DFT results

1. monoclinic PtSn$_4$S$_5$Se$_5$ [Cm], 2D slab, 2 layers: r2SCAN+D3(BJ) hole effective mass (harmonic mean over directions) 0.448 m_e
2. orthorhombic Sr$_3$PSb [Pmmn]: HLE17 hole effective mass (harmonic mean over directions) 0.912 m_e
3. triclinic ZnPS$_3$ [P-1]: LDA hole effective mass (harmonic mean over directions) 1.058 m_e
4. monoclinic AsSe$_2$ [C2/m], 2D slab, 5 layers: vdW-DF2 hole effective mass (harmonic mean over directions) 0.276 m_e
5. tetragonal ZrOTe [P4/nmm]: mTASK hole effective mass (harmonic mean over directions) 0.421 m_e
6. monoclinic Ga$_4$In$_2$Te$_3$S$_3$ [Cm]: rVV10 hole effective mass (harmonic mean over directions) 0.361 m_e, polycrystalline shear modulus in the Voigt-Reuss-Hill approximation 15.48 GPa, Young's modulus E in the Hill approximation 39.07 GPa, ν$_{VRH}$ 0.262
7. orthorhombic GaInSe$_3$ [Cmc2$_1$]: LDA hole effective mass (harmonic mean over directions) 0.596 m_e
8. chalcopyrite AlCuSe$_2$: PBEsol hole effective mass (harmonic mean over directions) 0.320 m_e, polycrystalline shear modulus in the Voigt-Reuss-Hill approximation 29.48 GPa, Young's modulus E in the Hill approximation 77.99 GPa, elastic constant C$_{11}$ 97.94 GPa, elastic constant C$_{12}$ 59.73 GPa, elastic constant C$_{13}$ 61.65 GPa
9. monoclinic Mn$_2$MgCl$_6$ [C2/m]: rVV10 (remark: not the ground state; doubtful) hole effective mass (harmonic mean over directions) 2.851 m_e
10. rhombohedral ZrSHBr [R3m]: rVV10 hole effective mass (harmonic mean over directions) 1.139 m_e, polycrystalline shear modulus in the Voigt-Reuss-Hill approximation 25.20 GPa, Young's modulus E in the Hill approximation 63.94 GPa, elastic constant C$_{11}$ 155.9 GPa, elastic constant C$_{12}$ 45.16 GPa
11. monoclinic Mo$_2$S$_2$SeTe [C2/m]: rVV10 hole effective mass (harmonic mean over directions) 1.118 m_e, polycrystalline shear modulus in the Voigt-Reuss-Hill approximation 27.97 GPa, Young's modulus E in the Hill approximation 70.35 GPa, ν$_{VRH}$ 0.258
12. monoclinic NbBa$_2$Li$_3$N$_4$ [C2/c]: PBEsol hole effective mass (harmonic mean over directions) 1.860 m_e
13. triclinic RbCs$_3$Se$_{12}$ [P1]: PBEsol hole effective mass (harmonic mean over directions) 1.747 m_e, enthalpy of mixing ΔH$_{mix}$ from the P-1 end members CsSe$_3$ and RbSe$_3$ 1.002 meV per atom
14. orthorhombic SnTeS$_4$ [Pmn2$_1$]: TPSS hole effective mass (harmonic mean over directions) 0.706 m_e
15. monoclinic Pb$_6$S$_2$TeSe$_3$ [C2]: PBEsol (remark: doubtful: the gap is so narrow that the bands may be inverted) hole effective mass (harmonic mean over directions) 0.096 m_e
16. rhombohedral TlO$_3$Br [R3m]: HSE06 (remark: doubtful) hole effective mass (harmonic mean over directions) 1.298 m_e
17. monoclinic Ba$_2$As$_3$P$_3$ [Cm]: PBEsol (remark: doubtful: the gap is so narrow that the bands may be inverted) hole effective mass (harmonic mean over directions) 0.470 m_e
18. tetragonal Cs$_2$IBr$_3$F$_2$ [I4mm]: PBEsol (remark: doubtful) hole effective mass (harmonic mean over directions) 1.748 m_e
19. orthorhombic Li$_2$SiS$_3$ [Cmc2$_1$]: PBEsol hole effective mass (harmonic mean over directions) 1.179 m_e, polycrystalline shear modulus in the Voigt-Reuss-Hill approximation 16.19 GPa, Young's modulus E in the Hill approximation 42.67 GPa, ν$_{VRH}$ 0.318, polycrystalline longitudinal elastic wave velocity v$_l$ 5.520 km/s, polycrystalline shear wave velocity 2.854 km/s
20. Lu2SiGeO7 [Cm]: r²SCAN (remark: doubtful) hole effective mass (harmonic mean over directions) 2.955 m_e
21. hexagonal SnSSe [P6$_3$mc], 2D slab, 2 layers: r2SCAN+D3(BJ) hole effective mass (harmonic mean over directions) 0.416 m_e
22. tetragonal Cu$_3$LiCl$_4$ [I-42m]: HSE06 hole effective mass (harmonic mean over directions) 1.504 m_e, median optical transition energy 10.24 eV
23. monoclinic Hf$_2$SeS$_3$ [Pm]: rVV10 hole effective mass (harmonic mean over directions) 0.459 m_e, polycrystalline shear modulus in the Voigt-Reuss-Hill approximation 20.16 GPa, Young's modulus E in the Hill approximation 51.30 GPa, enthalpy of mixing ΔH$_{mix}$ from the R-3m end members HfS$_2$ and HfSe$_2$ 1.686 meV per atom, ν$_{VRH}$ 0.272
24. monoclinic Mo$_4$S$_2$TeSe$_5$ [Pm]: LDA hole effective mass (harmonic mean over directions) 0.983 m_e